beta-Si3N4 (P63/m), Al on Si's site, charge -1, no free-carrier scattering, 1e20 defects/cm³ by PBEsol (partly with r2SCAN force constants) + T-matrix and Boltzmann transport (remark: the same calculation in r2SCAN missed its lab check on dopants that give free carriers; this method makes the pure crystal's conductivity far too high) -> mean phonon-defect scattering rate from the mass change alone (2 THz) 0.00024 ns⁻¹, mean phonon-defect scattering rate from the mass change alone (3 THz) 0.0015 ns⁻¹, mean phonon-defect scattering rate from the mass change alone (4 THz) 0.0037 ns⁻¹, mean phonon-defect scattering rate from the mass change alone (6 THz) 0.028 ns⁻¹, mean phonon-defect scattering rate from the mass change alone (8 THz) 0.090 ns⁻¹, mean phonon-defect scattering rate from the mass change alone (12 THz) 0.13 ns⁻¹
non-crystalline In–Ga–Zn oxide with [In]:[Ga]:[Zn] = 1:1:4, Zn atom (bonded to 4 O; 3.30 Å from the defect) at an O vacancy holding one H (charge -1; as H on metal; the missing O was bonded to 4 Zn; nearest metals Zn at 1.1 Å, Zn at 1.6 Å, Zn at 2.2 Å, Zn at 3.2 Å and Zn at 3.3 Å) by LAK on r2SCAN geometries (remark: such values missed their lab check; a learned potential made the glass; metals trap two of the electrons, and in HSE06 such forms are almost never as stable as charge +1; includes a lasting rearrangement of the glass) -> quadrupole coupling C_Q of ⁶⁷Zn -12.4 MHz
gaseous SnCl3(NMe2)⁻, doublet, anion of: trichloro(dimethylamido)tin by ωB97X-D3(BJ) -> largest Cl-Sn-N angle 97 degrees
rhombohedral antimony telluride, point defect Ti$_{i}$ by r2SCAN+rVV10 -> Bader charge of the Ti atom (defect charge +3) 1.41 e